Calculated properties

Au₅Cu₄Pd (space group P4/mmm) by r2SCAN → closest Cu–Au contact distance 2.66 Å, closest Pd–Au contact distance 2.82 Å
Ga₇Ir₅Y₆ (space group P6₃/mcm) by r2SCAN → closest Ir–Ga contact distance 2.65 Å, closest Y–Ir contact distance 2.98 Å
Nb₃AtBr₇ (space group P3m1) by r2SCAN+rVV10 → closest Nb–Br contact distance 2.58 Å, closest Nb–At contact distance 2.83 Å
K2CuPdF6 (space group I4/mmm) by r2SCAN → closest Cu–F contact distance 1.92 Å, closest Pd–F contact distance 2.14 Å, closest K–F contact distance 2.92 Å
(NH4)2CrF5·6H2O (space group P-3c1) by r2SCAN+U+rVV10 → closest H–O contact distance 1.00 Å, closest N–H contact distance 1.03 Å, closest H–F contact distance 1.51 Å, closest Cr–O contact distance 1.99 Å
NpPN (space group Cmcm) by r2SCAN → closest Np–N contact distance 2.23 Å, shortest P–P distance 2.23 Å
Pt₂YB (space group P6₂22) by r2SCAN → closest Pt–B contact distance 2.08 Å, closest Y–B contact distance 2.97 Å
Sn₂Sc₃ (space group P4/mbm) by r2SCAN → shortest Sn–Sn distance 2.93 Å, closest Sc–Sn contact distance 2.94 Å
Ca2AgGaF8 (space group Cmmm) by r2SCAN → closest Ga–F contact distance 1.88 Å, closest Ag–F contact distance 2.20 Å, closest Ca–F contact distance 2.23 Å
MnCaRb₂I₆ (space group R-3) by r2SCAN+U+rVV10 → closest Mn–I contact distance 2.91 Å, closest Ca–I contact distance 3.09 Å, closest Rb–I contact distance 3.62 Å
CuPO₃ (space group R-3) by r2SCAN → closest P–O contact distance 1.49 Å, closest Cu–O contact distance 1.85 Å
Zn₄Ag₂Y (space group I4/mmm) by r2SCAN → shortest Zn–Zn distance 2.52 Å, shortest Ag–Ag distance 2.68 Å, closest Y–Zn contact distance 2.95 Å
Ga₂Pt₂Ba₃ (space group Immm) by r2SCAN → closest Pt–Ga contact distance 2.54 Å, closest Ba–Pt contact distance 3.23 Å
ZrNpU₂N₄ (space group P2/m) by r2SCAN → closest Zr–N contact distance 2.31 Å, closest U–N contact distance 2.38 Å, closest Np–N contact distance 2.45 Å
Ni₂BaGe₂ (space group Cmcm) by r2SCAN → closest Ni–Ge contact distance 2.31 Å, closest Ba–Ge contact distance 3.34 Å
GaNiSr₂ (space group R3m) by r2SCAN+rVV10 → closest Ni–Ga contact distance 2.44 Å, closest Sr–Ni contact distance 3.20 Å, closest Sr–Ga contact distance 3.21 Å
Co₂Ag₃Cl₈ (space group C2/m) by r2SCAN+U → closest Co–Cl contact distance 2.27 Å, closest Ag–Cl contact distance 2.53 Å
Ga₂InZn₂ (space group P4/mbm) by r2SCAN → shortest Zn–Zn distance 2.66 Å, closest Zn–Ga contact distance 2.70 Å, shortest In–In distance 3.06 Å
PuScBaO₆ (space group P-31c) by r2SCAN+U → closest Pu–O contact distance 2.00 Å, closest Sc–O contact distance 2.11 Å, closest Ba–O contact distance 2.70 Å
Ba3Au3Zn8 (space group C2/m) by r2SCAN → closest Au–Zn contact distance 2.58 Å, shortest Zn–Zn distance 2.62 Å, closest Ba–Zn contact distance 3.21 Å
CsRbK2H4 (space group I4/mmm) by r2SCAN+rVV10 → closest Rb–H contact distance 2.85 Å, closest Cs–H contact distance 2.96 Å, closest K–H contact distance 2.96 Å
Tl2AgMgBr5 (space group Cmc21) by r2SCAN+rVV10 → closest Ag–Br contact distance 2.57 Å, closest Mg–Br contact distance 2.70 Å, closest Tl–Br contact distance 3.19 Å
SnTi₂Hf₃ (space group Cmmm) by r2SCAN → closest Hf–Sn contact distance 2.98 Å, closest Hf–Ti contact distance 2.98 Å
SnIn₄MnS₈ (space group R3m) by r2SCAN → closest In–S contact distance 2.53 Å, closest Mn–S contact distance 2.55 Å, closest Sn–S contact distance 2.58 Å